Computed values

hexagonal CaAl3 (P6_3/mmc) by DFT (r2SCAN) -> mean Bader charge (Ca) 1.29 e, mean Bader charge (Al) -0.43 e
hexagonal ZrMnC (P-62m) by DFT (r2SCAN) -> mean Bader charge (Zr) 1.55 e, mean Bader charge (Mn) 0.25 e, mean Bader charge (C) -1.81 e
rhombohedral LaCo3 (R-3m) by DFT (r2SCAN) -> mean Bader charge (La) 1.39 e, mean Bader charge (Co) -0.46 e
UNi5Si3 (Pnma) by DFT (r2SCAN) -> mean Bader charge (U) 1.57 e, mean Bader charge (Ni) -0.40 e, mean Bader charge (Si) 0.14 e
monoclinic HfRhP (P2_1/m) by DFT (r2SCAN) -> mean Bader charge (Hf) 1.74 e, mean Bader charge (Rh) -0.64 e, mean Bader charge (P) -1.10 e
cubic NpIr2 (Fd-3m) by DFT (r2SCAN) -> mean Bader charge (Np) 1.44 e, mean Bader charge (Ir) -0.72 e
monoclinic TlThF5 (P2_1/c) by DFT (r2SCAN) -> mean Bader charge (Tl) 0.90 e, mean Bader charge (Th) 3.05 e, mean Bader charge (F) -0.79 e
high tridymite (SiO2) by DFT (r2SCAN) -> mean Bader charge (Si) 3.38 e, mean Bader charge (O) -1.69 e